Simulation summary

Q: What does PET-OMAD-S (machine-learned potential) give for In<sub>6</sub>PN<sub>5</sub> in P31m?
A: The energy of formation is 0.01 eV per atom.

Task: estimate the GGA-PBEsol result for Y<sub>2</sub>HfGeO<sub>7</sub> in Cm.
Answer: volume 14.9 Å³ per atom

Task: estimate the GGA-PBEsol result for Ni<sub>7</sub>Al<sub>2</sub>Sn<sub>2</sub> in P-6m2.
Answer: volume 13.1 Å³ per atom

Q: What does PBE0@PBE give for HfZrO4 in P-4m2 (+0.5% biaxial strain in the (001) plane)?
A: The calculated smallest direct gap is 7.048 eV.

Task: estimate the GGA-PBEsol result for LiMn<sub>4</sub>O<sub>8</sub> in R-3m.
Answer: energy of formation -1.80 eV per atom

Q: What does GGA-PBEsol give for Sn2As2O7 in P21/c?
A: The energy of formation is -1.27 eV per atom.

Task: estimate the GGA-PBEsol result for indium(I) iodide in Cmcm (+1.6% uniaxial strain along [010]).
Answer: mean electron mass 0.18 electron masses

Task: estimate the GGA-PBE result for a sheet of VReS4.
Answer: electron affinity 4.49 eV

Task: estimate the HSE06 hybrid DFT result for a two-dimensional (2D) nanosheet of vanadium ditelluride (+1% biaxial strain in its plane) (remark: doubtful: this k-mesh is coarse for a metal).
Answer: work function 5.04 eV

Q: What does GGA-PBEsol give for Mg<sub>7</sub>Li in P-6m2 (-1% biaxial strain in the (0001) plane)?
A: The strain normal to the (0001) plane is 0.496 %.

Q: What does PET-OMAD-S (machine-learned potential) give for Co<sub>2</sub>ZrSi<sub>2</sub> in I4/mmm?
A: The volume is 13.1 Å³ per atom.

Task: estimate the SCAN result for Co2PtNi in C2/m (+2.4% biaxial strain in the (001) plane).
Answer: density of states within about 0.2 eV of the Fermi level 0.760 states/eV per atom, mean Fermi velocity 3.940 10⁵ m/s, spin polarisation near the Fermi level -56.05 % and largest spin moment on one atom 2.050 μB